Calculated properties

## hydroxylated α-Al₂O₃(0001), with 15.3 bridging OH per nm², reaction O-H* + (O)2Zr(C5H5)(NMe2)* → (O)3Zr(C5H5)* + HNMe2 (later ligand exchange; following O-H* + ZrCp(NMe2)3 → O-Zr(C5H5)(NMe2)2* + HNMe2 and then O-H* + O-Zr(C5H5)(NMe2)2* → (O)2Zr(C5H5)(NMe2)* + HNMe2; the grafted Zr is bonded to three O of the surface), simulation cell of area 1.37 nm²
rev-vdW-DF2//r2SCAN+rVV10 results
remark: r2SCAN+rVV10 missed its lab check on barriers; a higher saddle may lie on the way; the proton has already passed before the step; the saddle may be that of another motion; the starting fragment isn't quite the equation's
barrier height ΔE‡: 0.76 eV
back-reaction barrier from the surface-bound products: 0.09 eV
overall ΔE‡ including the desorption step (greatest rise from any state to any that follows it): 1.05 eV

## Si(100)-(2×1), with one OH and one H on each dimer, and every OH on the same side of the row, reaction O-H* + Ti(NMe2)4 → O-Ti(NMe2)3* + HNMe2 (first ligand exchange), 1.18 nm² cell
rev-vdW-DF2//r2SCAN+rVV10 results
remark: r2SCAN+rVV10 missed its lab check on barriers
activation energy from the adsorbed state: 0.00 eV
relative energy of the TS (separated reactants = 0): -0.92 eV
back-reaction barrier from the surface-bound products: 1.03 eV
overall ΔE‡ including the desorption step (greatest rise from any state to any that follows it): 0.59 eV

## a-SiO₂ (1.4 free OH nm⁻²), etch step (*O)2SiF2 + HF(g) + HF(g) → (*O)SiF3 + *OH + HF(g) (HF breaking the Si-O back bond, with a second HF as the proton's relay; once the site has reacted with 1 HF), at the Si atom initially bonded to two F (1.58, 1.58 Å) and two O (1.59, 1.61 Å), 1.59 Å bond cleaved, 1.45 nm² surface cell
rev-vdW-DF2//r2SCAN+rVV10 results
remark: r2SCAN+rVV10 missed its lab check on barriers; one patch of a glass that a learned potential made; one site of one small amorphous model; other bonds change too; the surface is metastable, as it has a lower form
activation energy from the adsorbed state: 1.13 eV
relative TS energy (separated reactants = 0): 0.21 eV

## hydroxylated monoclinic HfO₂(1̄11) with 2.3×10¹⁴ cm⁻² terminal and 2.3×10¹⁴ cm⁻² bridging OH groups, reaction O-Ti(OiPr)3* + H2O → O-Ti(OH)(OiPr)2* + iPrOH (co-reactant's ligand exchange; following O-H* + Ti(OiPr)4 → O-Ti(OiPr)3* + iPrOH; the grafted Ti is bonded to two O of the surface), surface supercell of 1.31 nm²
HSE06-D3(BJ)//r2SCAN+rVV10 results
remark: r2SCAN+rVV10 missed its lab check on barriers; the barrier may be largely the molecule's release from another site
activation energy from the adsorbed state: 1.64 eV
saddle-point energy relative to the separated reactants: 0.43 eV
reverse barrier height with respect to the products in their adsorbed state: 0.13 eV

## β-Si₃N₄(0001) with surface densities of 6.0 NH₂/nm² and 6.0 NH/nm², etch step (*N)SiF3 + HF(g) + H2O(g) → *NH + H2O(g) + SiF4(g) (HF breaking the last Si-N back bond, with H2O as the proton's relay; once the site has reacted with 2 HF; the site also has a dative bond), cell area 1.50 nm²
rev-vdW-DF2//r2SCAN+rVV10 results
remark: r2SCAN+rVV10 missed its lab check on barriers; the reference surface relaxed to a lower form
activation energy from the adsorbed state: 1.29 eV
transition-state energy vs. reactants at infinite separation: -0.14 eV
energy barrier of the back reaction from the adsorbed products: 1.69 eV
Ea,overall (largest rise from any state to a later one, incl. desorption): 1.29 eV

## Co(0001) surface, no adsorbates or surface termination groups, reaction SiH2Cl* → SiH2* + Cl* (further dissociation; following SiH2Cl2 → SiH2Cl* + Cl*; the grafted Si is bonded to three Co of the surface), surface supercell of 0.84 nm²
r2SCAN+rVV10 results
remark: not checked against measurements
forward reaction barrier, Ea,fwd: 0.15 eV
backward reaction barrier: 0.46 eV

## Al(111) surface, no adsorbates or surface termination groups, reaction BCl3 → BCl2* + Cl* (dissociative adsorption), surface supercell of 1.10 nm²
r2SCAN+rVV10 results
remark: this method missed its lab check on barriers
activation energy from the adsorbed state: 0.06 eV
saddle-point energy relative to the separated reactants: -0.45 eV
backward reaction barrier: 0.13 eV
ΔE‡_overall, largest rise from any state to a subsequent one: 0.06 eV

## hydroxylated hexagonal La2O3(0001), with 10.0 OH per nm², etch step *La + *OH + HF(g) → *La-F + H2O(g) (HF turning OH into H2O), in-plane cell area of 1.20 nm²
rev-vdW-DF2//r2SCAN+rVV10 results
remark: not checked against measurements; a higher saddle may lie on the way; the saddle covers only a later part of the step; the surface has many forms, and lower ones may exist; the surface is metastable, as it has a lower form
forward barrier from the starting geometry of the path: 0.47 eV
relative TS energy (separated reactants = 0): -1.17 eV

## H-terminated Ge(100)-(2×1) (one H per dimer atom), etch step (*Ge)2(*GeH)GeF + HF(g) + H2O(g) → (*Ge)2GeF2 + *GeH2 + H2O(g) (HF breaking the Ge-Ge dimer bond, with H2O as the proton's relay), in-plane cell area of 1.28 nm²
rev-vdW-DF2//r2SCAN+rVV10 results
remark: r2SCAN+rVV10 missed its lab check on barriers
activation energy from the adsorbed state: 1.27 eV

## pristine (110) facet of GaP, reaction Te(C2H5)2(g) → TeC2H5* + C2H5* (dissociative adsorption; TeC2H5 goes to the Ga atom and C2H5 to the P atom) at two bonded surface atoms (bare Ga and bare P), simulation cell of area 1.25 nm²
r2SCAN+rVV10 results
remark: this method missed its lab check on barriers
activation energy from the adsorbed state: 1.90 eV
relative energy of the TS (separated reactants = 0): 0.40 eV
ΔE‡_rev: 2.33 eV

## MgF₂(110) slab, ligand transfer F* + HCOOH → HCOO* + HF, which hands HCOO to a top Mg atom (originally bonded to 5 F), cell area 1.58 nm²
ωB97M-V//r2SCAN+rVV10 results
remark: r2SCAN+rVV10 missed its lab check on barriers; a lower path may exist
activation energy from the adsorbed state: 1.15 eV
transition-state energy vs. reactants at infinite separation: -0.34 eV
energy barrier of the back reaction from the adsorbed products: 1.26 eV
Ea,overall (largest rise from any state to a later one, incl. desorption): 1.17 eV

## Ru(0001) whose terrace holds 1.0 Cl atoms per nm², etch step *RuO2 + *Cl → RuO2Cl(g) (the Ru is an adatom, and takes Cl from the terrace), cell area 1.01 nm²
RPBE//r2SCAN+rVV10 results
remark: not checked against measurements; a structure isn't fully relaxed; its electronic state is in doubt
ΔE‡: 1.20 eV

## unpassivated clean GaAs(110) surface, reaction NH2N(CH3)2(g) → NH2* + N(CH3)2* (dissociative adsorption; NH2 goes to the As atom and N(CH3)2 to the Ga atom) at two bonded surface atoms (bare Ga and bare As), surface supercell of 1.35 nm²
rev-vdW-DF2//r2SCAN+rVV10 results
remark: r2SCAN+rVV10 missed its lab check on barriers; a spin crossing wasn't calculated
activation energy from the adsorbed state: 1.34 eV
saddle-point energy relative to the separated reactants: 0.10 eV
backward reaction barrier: 1.13 eV

## β-phase ZrF₄(1̄11), ligand transfer F* + SnCl4 → Cl* + SnFCl3, which hands Cl to a top Zr atom (originally bonded to 6 F), cell area 1.80 nm²
r2SCAN+rVV10 results
remark: this method missed its lab check on barriers; a lower path may exist; the saddle may be that of another motion
activation energy from the adsorbed state: 0.59 eV
transition-state energy vs. reactants at infinite separation: 0.04 eV
energy barrier of the back reaction from the adsorbed products: 0.41 eV
Ea,overall (largest rise from any state to a later one, incl. desorption): 1.15 eV

## clean TiN(100), reaction WF6 → WF5* + F* (dissociative adsorption), surface supercell of 1.16 nm²
rev-vdW-DF2//r2SCAN+rVV10 results
remark: r2SCAN+rVV10 missed its lab check on barriers; its electronic state is in doubt; the path was followed in a higher electronic state
activation energy from the adsorbed state: 0.58 eV
saddle-point energy relative to the separated reactants: -2.36 eV
backward reaction barrier: 1.72 eV

## Pt(111) surface, no adsorbates or surface termination groups, reaction O2 → O* + O* (dissociative adsorption), surface supercell of 1.07 nm²
RPBE//r2SCAN+rVV10 results
remark: r2SCAN+rVV10 missed its lab check on barriers; its electronic state is in doubt
activation energy from the adsorbed state: 0.38 eV
saddle-point energy relative to the separated reactants: 0.50 eV
backward reaction barrier: 0.48 eV
ΔE‡_overall, largest rise from any state to a subsequent one: 0.50 eV

## carbon-doped oxide (SiCOH) with one CH3 per Si (amorphous Si₂₂C₂₂O₃₃H₆₆ model), reaction Si-O + CH3OH → Si-OCH3 + H-O of one molecule with one Si-O bond, at the bond with the lowest-energy activated complex found
r2SCAN on r2SCAN+rVV10 geometries results
remark: barely checked against measurements; the glass is a bond-switching model; probably about 0.2 eV too low, to judge by coupled cluster on molecules
energy barrier relative to the most stable pre-reaction complex at the bond: 1.53 eV

## (2×1)-reconstructed diamond(100) surface, each dimer carbon bonded to a single H, etch step (*C)2(*CH)CH + HF(g) → (*C)2CHF + *CH2 (HF breaking the C-C dimer bond), in-plane cell area of 1.01 nm²
RPBE//r2SCAN+rVV10 results
remark: r2SCAN+rVV10 missed its lab check on barriers
activation energy from the adsorbed state: 2.80 eV
relative TS energy (separated reactants = 0): 2.83 eV
ΔE‡_rev: 0.74 eV

## otherwise H-terminated 4H-SiC(0001) with bilayer steps, reaction H(g) + CH3* → CH4(g) (abstraction by a radical) at a surface C atom at a step's edge, H on an adjacent C, 2.62 nm² surface cell
RPBE//r2SCAN+rVV10 results
remark: r2SCAN+rVV10 missed its lab check on barriers
activation energy from the adsorbed state: 0.81 eV
saddle-point energy relative to the separated reactants: 0.91 eV
reverse barrier height with respect to the products in their adsorbed state: 2.69 eV
Ea,overall incl. desorption (largest energy increase from any state to a later one): 0.91 eV

## amorphous Ta₃N₅ network, reaction Ta-N + NH3 → Ta-NH2 + H-N of one molecule with one Ta-N bond, one representative bond of length 2.06 Å between the attacked Ta (bound to 5 N) and the departing N (bound to 4 Ta, at 100°, 112° and 134° to the bond)
r2SCAN+rVV10 results
remark: barely checked against measurements; a learned potential made the glass; other bonds change too; probably about 0.2 eV too low, to judge by coupled cluster on molecules; the search is unsure in glasses with a metal; includes the molecule's move from another atom, where it may react more easily; the attacked bond doesn't fully break
energy barrier relative to the most stable pre-reaction complex at the bond: 1.58 eV

## bare zinc-blende ZnS(110), etch step Br2(g) → Br (on 1 S) + Br (on 2 Zn) (Br2 breaking its Br-Br bond), 1.22 nm² cell
ωB97M-V//r2SCAN+rVV10 results
remark: not checked against measurements; a lower path may exist
activation energy from the adsorbed state: 0.01 eV
transition-state energy vs. reactants at infinite separation: -0.43 eV
backward reaction barrier: 0.04 eV

## anatase TiO₂(001) with a terminal hydroxyl coverage of 4.7 OH/nm², reaction O-H* + O-TiBr3* → (O)2TiBr2* + HBr (later ligand exchange; following O-H* + TiBr4 → O-TiBr3* + HBr; the grafted Ti is bonded to one O and one OH of the surface), surface supercell of 1.28 nm²
rev-vdW-DF2//r2SCAN+rVV10 results
remark: r2SCAN+rVV10 missed its lab check on barriers
forward reaction barrier, Ea,fwd: 0.42 eV
reverse barrier height with respect to the products in their adsorbed state: 0.30 eV

## HfOF₂ in amorphous form, ligand transfer F* + Si(CH3)4 → CH3* + SiF(CH3)3, which hands CH3 to a top Hf atom (originally bonded to 6 F), cell area 1.39 nm²
r2SCAN+rVV10 results
remark: this method missed its lab check on barriers; a higher saddle may lie on the way; one site of one small amorphous model; the barrier may be largely the molecule's release from another site
activation energy from the adsorbed state: 2.04 eV
transition-state energy vs. reactants at infinite separation: 1.21 eV
energy barrier of the back reaction from the adsorbed products: 1.25 eV
Ea,overall (largest rise from any state to a later one, incl. desorption): 2.04 eV

## amorphous ZrSiO₄ network, reaction Si-O + NH3 → Si-NH2 + H-O of one molecule with one Si-O bond, one 1.68 Å bond screened for low product energy, nearest neighbours 4 O for the attacked Si and 1 Si plus 2 Zr for the leaving O, whose remaining bonds lie 101° and 129° from this one
rev-vdW-DF2 on r2SCAN+rVV10 geometries results
remark: barely checked against measurements; a learned potential made the glass; other bonds change too; probably about 0.2 eV too low, to judge by coupled cluster on molecules; the search is unsure in glasses with a metal; includes the molecule's move from another atom, where it may react more easily
energy barrier relative to the most stable pre-reaction complex at the bond: 2.39 eV